the gas-phase reaction Si(CH3)3(NHSi(CH3)3) + cyclo[NHSiH2NHSiH2] → Si(CH3)3(cyclo[NSiH2NHSiH2]) + Si(CH3)3(NH2), second reactant: a molecular model of a silazane ring of two Si; surface modeled: silicon nitride | PBE0-D3(BJ)//ωB97X-D3(BJ) (remark: not checked against measurements; a structure keeps a stray imaginary mode) | reaction enthalpy at 298 K: -13.9 kJ/mol
the gas-phase reaction AlH(CH3)F → Al(CH2)F + H2 | r²SCAN+rVV10//PBE0-D3(BJ) (remark: not checked against measurements) | reaction enthalpy at 298 K: 303.7 kJ/mol
homogeneous gas reaction in which SiHCl₃ and SiH₂Cl₂ swap ligands to yield SiCl₄ and SiH₃Cl | ωB97M-V//ωB97X-D3(BJ) (remark: not checked against measurements) | reaction enthalpy at 298 K: 6.4 kJ/mol | Gibbs energy of reaction at 100 °C and 1 bar: 13.5 kJ/mol | Gibbs energy of reaction at 200 °C and 1 bar: 15.4 kJ/mol | Gibbs energy of reaction at 300 °C and 1 bar: 17.3 kJ/mol | Gibbs energy of reaction at 400 °C and 1 bar: 19.2 kJ/mol
the gas-phase abstraction SiH3I + H → SiH3 + HI | PBE0-D3(BJ)//ωB97X-D3(BJ) | reaction enthalpy at 298 K: 16.3 kJ/mol
homogeneous gas reaction in which MoF₆ and AlH(CH₃)₂ swap ligands to yield MoHF₅ and Al(CH₃)₂F | PW6B95-D3(BJ)//ωB97X-D3(BJ) (remark: not checked against measurements) | reaction enthalpy at 298 K: -82.1 kJ/mol
gas-phase reaction Hf(CH3O)3Cp + SiF(OH)(OSiH3)2 → Hf(OSiF(OSiH3)2)(CH3O)2Cp + CH3OH, second reactant: a molecular model of a silanol beside a fluoride; surface modeled: silica | PBE0-D3(BJ)//ωB97X-D3(BJ) (remark: not checked against measurements) | reaction enthalpy at 298 K: -38.3 kJ/mol
gas-phase reaction TiCp(NMe2)3 + H2 → TiH(NMe2)3 + CpH | PBE0-D3(BJ) (remark: not checked against measurements) | reaction enthalpy at 298 K: 136.6 kJ/mol | reaction entropy at 298 K and 1 bar: 69 J/(mol K)
gas-phase reaction MoO2Cl2 → MoOCl2 + O | PBE0-D3(BJ) (remark: not checked against measurements) | reaction enthalpy at 298 K: 571.6 kJ/mol | reaction entropy at 298 K and 1 bar: 160 J/(mol K)